DFT results

r2SCAN+rVV10 predicts that Ba2SiP2 (space group P2_1/c, no. 14) has an energy above the convex hull of 0.0 meV atom⁻¹, an atomization energy per atom of 4.39 eV per atom and a density ρ of 4.20 g/cm³.
r2SCAN meta-GGA predicts that Mg3NF3 (space group Pm-3m, no. 221) has an energy above the convex hull of 0.0 meV atom⁻¹, an atomization energy per atom of 4.61 eV per atom and a density ρ of 3.21 g/cm³. Experiment gives Mg3NF3 (Pm-3m) a density of 3.18 g/cm³ (cubic, X-ray density, powder X-ray diffraction).
r2SCAN meta-GGA gives Sr6CaHf(BO3)6 (space group R-3) an energy above the convex hull of 0.0 meV atom⁻¹, an atomization energy per atom of 6.50 eV per atom, a density ρ of 4.48 g/cm³ and a formation energy per atom including spin-orbit coupling of -3.139 eV per atom.
r2SCAN+rVV10 predicts that Ba4SnS5 (space group I4, no. 79) has an energy above the convex hull of 41 meV atom⁻¹, an atomization energy per atom of 4.82 eV per atom, a density ρ of 4.39 g/cm³ and a formation energy per atom including spin-orbit coupling of -2.039 eV per atom.
r2SCAN+rVV10 predicts that Y2TeS2 (space group Immm, no. 71) has an energy above the convex hull of 15 meV atom⁻¹, an atomization energy per atom of 5.63 eV per atom, a density ρ of 4.11 g/cm³ and a formation energy per atom including spin-orbit coupling of -2.162 eV per atom.
r2SCAN meta-GGA predicts that Ba2AgF6 (space group Cmce, no. 64) has an energy above the convex hull of 14 meV atom⁻¹, an atomization energy per atom of 4.58 eV per atom and a density ρ of 5.61 g/cm³.
r2SCAN meta-GGA gives Y2TeO6 (space group P2_12_12_1, no. 19) an energy above the convex hull of 0.0 meV atom⁻¹, an atomization energy per atom of 5.85 eV per atom, a density ρ of 5.61 g/cm³ and a formation energy per atom including spin-orbit coupling of -2.781 eV per atom.